First-principles data

At the DFT-r2SCAN level, orthorhombic BaPt2Sn (Pnma, No. 62) shows a ΔE_f of -0.84 eV per atom. At the DFT-r2SCAN level, monoclinic CoNi4Cu5 (C2/m, No. 12) shows a ΔE_f of 0.07 eV per atom. According to DFT-r2SCAN, tetragonal ordered Hf0.5Zr1.5Pd (P4mm, No. 99) has a ΔE_f of -0.50 eV per atom. At the r²SCAN+U+rVV10 level, Tl2CaMnI6 (R3) shows a ΔE_f of -1.04 eV per atom. Experiment gives PdTe (P63/mmc) a formation enthalpy of -9 kcal/mol, or -0.195 eV/atom (298 K). At the DFT-r2SCAN level, cubic PdTe (Fm-3m, No. 225) shows a ΔE_f of -0.29 eV per atom. According to r²SCAN+U+rVV10, tetragonal Tl2MoBr6 (I4/m, No. 87) has a ΔE_f of -0.84 eV per atom. According to DFT-r2SCAN, orthorhombic Mn3Fe (Pmm2, No. 25) has a ΔE_f of 0.10 eV per atom. At the DFT-r2SCAN level, tetragonal ordered Pd3Sn0.75Si0.25 (P4/mmm, No. 123) shows a ΔE_f of -0.47 eV per atom. At the r²SCAN+rVV10 level, Pd2RhTe6 (P-31m) shows a ΔE_f of -0.40 eV per atom. At the DFT-r2SCAN level, HgNpGe2O8 (C2/m) shows a ΔE_f of -1.87 eV per atom. At the DFT-r2SCAN level, monoclinic Y2Pt6Al (C2/m, No. 12) shows a ΔE_f of -1.16 eV per atom. At the DFT-r2SCAN level, monoclinic LaAg2IrO6 (P2_1/c, No. 14) shows a ΔE_f of -1.24 eV per atom. According to r²SCAN+U, tetragonal Rb3Co2F7 (I4/mmm, No. 139) has a ΔE_f of -2.73 eV per atom. According to DFT-r2SCAN, ScFeCo (Imma) has a ΔE_f of -0.27 eV per atom. At the DFT-r2SCAN level, monoclinic Ho2CoGe2 (C2/m, No. 12) shows a ΔE_f of -0.79 eV per atom. According to r²SCAN+rVV10, rhombohedral BaPuCl6 (R-3, No. 148) has a ΔE_f of -2.42 eV per atom. At the DFT-r2SCAN level, orthorhombic NbV2Si (Cmcm, No. 63) shows a ΔE_f of -0.44 eV per atom. According to DFT-r2SCAN, NaNpGeO5 (C2/c) has a ΔE_f of -2.52 eV per atom. At the DFT-r2SCAN level, tetragonal HfNiPd (I4mm, No. 107) shows a ΔE_f of -0.57 eV per atom. At the DFT-r2SCAN level, cubic V6MnAl (Pm-3, No. 200) shows a ΔE_f of -0.14 eV per atom. At the DFT-r2SCAN level, Ba4Ag3Sn (Pmm2) shows a ΔE_f of -0.39 eV per atom. According to r²SCAN+rVV10, monoclinic TlNdSiS4 (P2_1/m, No. 11) has a ΔE_f of -1.37 eV per atom. At the DFT-r2SCAN level, rhombohedral TlLuNb6Cl18 (R3, No. 146) shows a ΔE_f of -1.70 eV per atom. At the DFT-r2SCAN level, rhombohedral YbAl2As2O7 (R32, No. 155) shows a ΔE_f of -2.47 eV per atom.